Computed values

At the r2SCAN+rVV10 level, a C atom (in C9H10O3Ru; bonded to O, and to 3 Ru of the surface) of reacted tricarbonyl(2,3-dimethylbutadiene)ruthenium (split into C8H10O2Ru (on Ru) and CO (on Ru)) on bare Ru(0001) (coverage 0.99 per nm²) (remark: other products may be lower) shows a bond length C-O of 1.24 Å, a shortest bond length C-Ru (to the surface) of 2.04 Å, a longest bond length C-Ru (to the surface) of 2.08 Å and a height above the adsorbate-free surface's top heavy atom of 1.3 Å.
According to r2SCAN, a Ga atom (bonded to 4 O; 3.51 Å from the defect) at interstitial H (charge -1; as H on metal; nearest metals In at 1.7 Å, In at 3.1 Å, In at 3.2 Å, Ga at 3.4 Å and Ga at 3.5 Å) in amorphous In-Ga-Zn oxide (In:Ga:Zn = 2:2:1) (remark: such values missed their lab check; a learned potential made the glass; usually not the lowest form at this charge; includes a lasting rearrangement of the glass) has a quadrupole coupling C_Q of ⁷¹Ga of -12.6 MHz and a field-gradient asymmetry η of 0.65.
At the rev-vdW-DF2//r2SCAN+rVV10 level, the etch step (*O)SiF3 + HCl(g) → *OH + SiClF3(g) (HCl breaking the last Si-O back bond; once the site has reacted with 2 HF) on amorphous SiO2 surface with an OH density of 4.1 nm⁻² (starting geometry around one Si atom: Si-F bonds of 1.56, 1.57 and 1.57 Å, Si-O bond of 1.60 Å, in a cell of 1.45 nm²) (remark: r2SCAN+rVV10 missed its lab check on barriers; one patch of a glass that a learned potential made; one site of one small amorphous model; the surface is metastable, as it has a lower form) shows an activation barrier (from the adsorbed state) of 1.28 eV, a transition-state energy (relative to the separated reactants) of 0.91 eV and a reverse barrier (from the adsorbed products) of 0.82 eV.
At the HSE06-D3(BJ)//r2SCAN+rVV10 with a CCSD(T) cluster correction level, the etch step (*Si)2SiH2 + H(g) → (*Si)SiH3 + *Si• (H• breaking the Si-Si back bond; once the site has reacted with 1 H2) on Si(100)-(2×1) slab fully H-capped at the dimers, one H per dimer atom (cell area 1.18 nm²) (remark: not checked against measurements) shows a reaction energy (from the separated reactants to the product) of -1.02 eV.
According to optB88-vdW//rev-vdW-DF2, niobium nitride (Nb4N5) (I4/m) (remark: not checked against measurements) has a harmonic free energy of formation at 200 °C (from solid Nb and N2 gas at 1 bar) of -0.983 eV/atom, a harmonic free energy of formation at 300 °C (from solid Nb and N2 gas at 1 bar) of -0.931 eV/atom and a harmonic free energy of formation at 400 °C (from solid Nb and N2 gas at 1 bar) of -0.880 eV/atom.
According to HSE06 on r2SCAN geometries, a Ga atom (bonded to 4 O; 3.88 Å from the defect) at interstitial H (charge +1; as a hydroxyl; nearest metals Zn at 2.4 Å, In at 2.6 Å, In at 2.7 Å, Zn at 2.9 Å and Zn at 3.0 Å) in amorphous InGaZnO4 cooled from the melt at 3 K/ps (remark: such values missed their lab check; a learned potential made the glass) has a quadrupole coupling C_Q of ⁷¹Ga of 10.5 MHz.
At the transition-state theory on ωB97M-V//r2SCAN+rVV10 level, the reaction SiH4(g) → SiH3* + H* (dissociative adsorption; SiH3 goes to the C atom and H to the Si atom) at an atom of a step's edge and a top atom bonded to it (bare Si and bare C) on stepped (000-1) surface of 4H-SiC (bilayer step height), all other surface sites capped by H (surface supercell of 2.62 nm²) (remark: r2SCAN+rVV10 missed its lab check on barriers) shows a log10 of the rate of crossing the barrier in s⁻¹ (from the gas at 1 Torr, per free site, 1100 °C) of 2.9, a log10 of the rate of crossing the barrier in s⁻¹ (from the gas at 1 Torr, per free site, 1350 °C) of 3.0, a log10 of the rate of crossing the barrier in s⁻¹ (from the gas at 1 Torr, per free site, 1600 °C) of 3.0 and a log10 of the rate constant of crossing the barrier in s⁻¹ (from the adsorbed state, 1100 °C) of 10.5.
According to r2SCAN+rVV10, an inhibitor layer of (dimethylamino)trimethylsilane (bound by SiMe3(NMe2) → SiC5H14N* + ½ H2) on bare Cu(111) (1.48 nm² cell, 0.7 molecules per nm²) (remark: this layer may not form) has a fraction of the surface covered by the molecules' van der Waals spheres of 0.28, a diameter of the widest opening of 7.3 Å and a mean height of the molecules' top atoms above the surface of 5.9 Å.
According to r2SCAN on r2SCAN+rVV10 geometries, an unsupported (112) nanosheet comprising 8 cationic layers of t-HfO2 (P42/nmc) (indexed with a = 3.6 Å, b = 3.6 Å, c = 5.2 Å, clean slab biaxially strained by -3%) (remark: not checked against measurements) has an energy of the equally strained crystal that it was cut from relative to the bulk monoclinic (P21/c) phase without strain of 219.3 meV per cation.
According to spin-polarized r2SCAN+rVV10 on geometries relaxed without spin, a ferroelectric Pca2_1 Hf0.5Zr0.5O2(001) film sandwiched between Ti-terminated TiN(111) electrodes under short-circuit conditions (8 cation planes thick, ordered alloy, rock-salt TiN strained to fit the film, abrupt single-domain model, polarization counted from cubic fluorite, with 1/6 O removed for each outermost cation at its top interface, polarized away from the top interface) (remark: the same calculation in HSE06 missed its lab check; the film became distorted at an interface) has an electron barrier (interface that the polarization points away from) of 0.77 eV, an electron barrier (interface that the polarization points toward) of 0.50 eV, a hole barrier (interface that the polarization points away from) of 3.81 eV and a hole barrier (interface that the polarization points toward) of 4.07 eV.
At the LC-ωPBE-D3(BJ)/SMD//B3LYP-D4 level, the aqueous-phase reaction of H2O with Si(OH)3-SiH2OH (Si cluster model) that breaks the Si-Si bond (pure water, 3 explicit water molecules added, via the associative pathway) (remark: this method missed its lab check; the change with temperature is unreliable) shows a log10 of the Eyring rate per bond in s⁻¹ (80 °C, in pure water) of -6.8 and a log10 of the Eyring rate per bond in s⁻¹ (160 °C, in pure water) of -5.0.
At the BEEF-vdW on rev-vdW-DF2 geometries level, an ordered monolayer of the sulfonic acid C12H26O3S (R-SO3H → RSO3* + ½ H2, R = dodecyl) on bare TiN(100) surface (remark: this kind of calculation missed its lab check) shows a packing density with the lowest energy per molecule (out of 3.2, 3.74 and 4.48) of 3.20 molecules/nm².